When rhombohedral Li2Ag [R3m, rhombohedral] is calculated with MACE-MPA-0 (machine-learned potential) (remark: without LO-TO splitting), the ω_max(Γ) is 323 cm^-1.

When orthorhombic Pd2GeSi [Pmn2_1, orthorhombic] is calculated with PET-OMat-S (machine-learned potential) (remark: without LO-TO splitting), the ω_max(Γ) is 348 cm^-1.

When orthorhombic NbW2MoSi8 [Cmmm, orthorhombic] is calculated with PET-OMat-S (machine-learned potential) (remark: without LO-TO splitting), the ω_max(Γ) is 419 cm^-1.

When monoclinic GeSn2N4 [P2_1/m, monoclinic] is calculated with MACE-MPA-0 (machine-learned potential) (remark: without LO-TO splitting), the ω_max(Γ) is 747 cm^-1.

When rhombohedral Li2NbBiO6 [R-3, rhombohedral] is calculated with PBEsol (remark: without LO-TO splitting), the ω_max(Γ) is 752 cm^-1.

We ran PBEsol on rhombohedral Sn4GeS3Te2 [R3m, rhombohedral] (remark: without LO-TO splitting) and found that its ω_max(Γ) is 220 cm^-1.

We ran PBE on rhombohedral Cd2Zn3S4Se [R3m, rhombohedral] (remark: without LO-TO splitting) and found that its ω_max(Γ) is 318 cm^-1.

We ran PET-OMat-S (machine-learned potential) on orthorhombic WCrSi4 [Cmmm, orthorhombic] (remark: without LO-TO splitting) and found that its ω_max(Γ) is 462 cm^-1.